hybrid DFT (HSE06) gives SrMgSCl2 (#10) (remark: doubtful: it includes the strain energy of another functional's geometry) a formation energy of -2.07 eV per atom.
BLYP gives LaOs2Cd2C (P4/mmm) (remark: doubtful: it includes the strain energy of another functional's geometry) a formation energy of 0.05 eV per atom.
hybrid DFT (HSE06) gives PtCuO4 (#109) (remark: doubtful) a formation energy of -0.22 eV per atom.
hybrid DFT (HSE06) gives Sc6ZrSnO2 (#8) a formation energy of -1.37 eV per atom.
optB88-vdW gives W2Re2S3Te5 (P3m1) (remark: doubtful: it includes the strain energy of another functional's geometry) a formation energy of -0.13 eV per atom.
DFT (PBEsol) gives Sn6AlGaN2 (#38) a formation energy of 0.25 eV per atom.
DFT (PBEsol) predicts that Co2PdSi2 (P3m1) has a formation energy of -0.19 eV per atom.
TPSS gives SrAg2Al3 (#191) a formation energy of -0.26 eV per atom.
hybrid DFT (HSE06) predicts that Zr2HfCu3 (#123) (remark: doubtful: the cells may be in different spin or electronic states, so their differences needn't come from the stated change) has a formation energy of -0.04 eV per atom.
PET-OMAD-S (machine-learned potential) gives Cu2Zn3Ga3 (#155) a formation energy of -0.01 eV per atom.
DFT (r2SCAN) predicts that CoPtNi2Al4 (#99) has a formation energy of -0.72 eV per atom.
r2SCAN-L predicts that ScCuGe (#194) (remark: doubtful: it includes the strain energy of another functional's geometry) has a formation energy of -0.59 eV per atom.